* cubic RhSbTe (space group P213): r²SCAN+rVV10 surface energy of the lowest termination of (001) 0.888 J/m²
* tetragonal Tl24Hg7SnBr40 (space group I-4m2): HSEsol volume 31.9 Å³ per atom
* tetragonal LiRhBi (space group P4/nmm): DFT-r2SCAN surface energy of the lowest termination of the easiest face 0.27 J/m², work function of the lowest termination of the easiest face 3.29 eV
* (210) orthorhombic ZnSnN2 surface (space group Pna21): r²SCAN+rVV10 (remark: may be polar) surface energy 1.91 J/m²
* CuAu-ordered In0.5Ga0.5P: HSEsol volume 22.4 Å³ per atom
* (100) monoclinic Ag2HgGeTe2S2 surface (space group C2): DFT-r2SCAN (remark: may be polar) surface energy 0.64 J/m²
* orthorhombic YZr4N6 (space group Cmcm): DFT-PBEsol density 6.51 g/cm³, energy above competing phases -21 meV/atom, states at Fermi level 0.11 per eV per atom
* orthorhombic Hf4GaN2 (space group Cmcm), dilute C impurity: DFT-r2SCAN heat of solution of C on N's site -2.05 eV, heat of solution of C on N's site at saturation 0.01 eV, change of volume by one atom of C on N's site 2.3 Å³
* Dy3In5O12 (space group Ia-3d): HSE06+D3 (remark: 4f levels left out) calculated band gap 3.54 eV
* trigonal Ti6B (space group P-31m): DFT-r2SCAN volume 16.3 Å³ per atom
* SrTi(PO4)2 (space group C2/c): DFT-r2SCAN depth of the self-trapped hole's level 2.25 eV, hole self-trapping energy 0.94 eV
* orthorhombic LaMn4Si2 (space group Cmmm): DFT-PBEsol formation energy -0.43 eV per atom